hybrid DFT (HSE06) run on orthorhombic Ta3CaON5 (Iba2) finished: static k value = 87.1
r2SCANh run on trigonal SnCu2SiSe4 (P3121) finished: static k value = 31.7
DFT (r2SCAN) run on rhombohedral Ga2YLaO6 (R3) finished: static k value = 24.4
PBE0 run on BaSiO2(CN2) (Cm) finished: static k value = 6.7